Simulation summary

r2SCANh predicts that smirnite (Bi₂O₂(TeO₃)) has an electronic permittivity of 4.74, a lowest optical vibration at Γ of 32 cm⁻¹ and a highest vibration at Γ, with the longitudinal shift of 790 cm⁻¹.
Boltzmann equation in r2SCAN, with Mg's mass set to 40.1 predicts that Mg3SiO5 (space group P63mc) (temperature: 300, mass of: Mg, mass: 40.1) has a mean lattice thermal conductivity at 300 K by the Boltzmann equation in r2SCAN, with one element's mass changed of 1.79 W/(m K), a lattice thermal conductivity in its best direction at 300 K by the Boltzmann equation in r2SCAN, with one element's mass changed of 2.16 W/(m K), a lattice thermal conductivity in its worst direction at 300 K by the Boltzmann equation in r2SCAN, with one element's mass changed of 1.61 W/(m K), a ratio of the best direction's lattice thermal conductivity to the worst's at 300 K by the Boltzmann equation in r2SCAN, with one element's mass changed of 1.34, a mean lattice thermal conductivity with one isotope of each element at 300 K by the Boltzmann equation in r2SCAN, with one element's mass changed of 1.81 W/(m K) and a mean width of the phonons, as a share of their frequency, at 300 K by the Boltzmann equation in r2SCAN, with one element's mass changed of 6.24 %.
r2SCAN's bands fitted to HSE06's (with spin-orbit coupling) gives SrTe₂ (space group I4/mcm) a band gap of the bands used, in HSE06 with spin-orbit coupling of 0.84 eV.
r2SCAN gives the (211) surface of scheelite-type LuVO4 (space group I41/a) a surface energy of 1.06 J/m2.
r2SCAN gives a (111)-oriented surface of Nb₆RhPd (space group Pm3̄) a work function of 3.79 eV.
r2SCAN gives Sc6ZnTe2 (space group Pnma) a volume of 23.2 Å³/atom.
HSE06 gives BeGeAsP (space group Cc) a net moment of 0.00 μB/atom.
r2SCAN+U with the gap of HSE06, with independent particles predicts that Sr₂GaTaO₆ (space group I4/m) has a film's extinction coefficient k at 193 nm of 0.60 and a film's refractive index n at 193 nm of 3.05.
a model fitted to full electron-phonon transport (PBEsol, on bands fitted to HSE06's) gives CdGaAsS (space group R3m) a best power factor with electrons, as a mean over directions, by a model fitted to full matrix elements of 12 μW/(cm K²).
r2SCAN gives the (10-1) surface of Y4Mg3Ir2 (space group P2/m) a surface energy of 0.79 J/m2.
Boltzmann equation in r2SCAN, with Ge's mass set to 28.1 predicts that Al2GeTe (space group I-42d) (temperature: 300, mass of: Ge, mass: 28.1) has a mean lattice thermal conductivity at 300 K by the Boltzmann equation in r2SCAN, with one element's mass changed of 15.56 W/(m K), a lattice thermal conductivity in its best direction at 300 K by the Boltzmann equation in r2SCAN, with one element's mass changed of 16.16 W/(m K), a lattice thermal conductivity in its worst direction at 300 K by the Boltzmann equation in r2SCAN, with one element's mass changed of 14.36 W/(m K), a ratio of the best direction's lattice thermal conductivity to the worst's at 300 K by the Boltzmann equation in r2SCAN, with one element's mass changed of 1.13, a mean lattice thermal conductivity with one isotope of each element at 300 K by the Boltzmann equation in r2SCAN, with one element's mass changed of 16.42 W/(m K) and a mean width of the phonons, as a share of their frequency, at 300 K by the Boltzmann equation in r2SCAN, with one element's mass changed of 0.70 %.
r2SCAN predicts that Ti7Ni6 (space group R-3m) has an energy of formation of -0.35 eV/atom.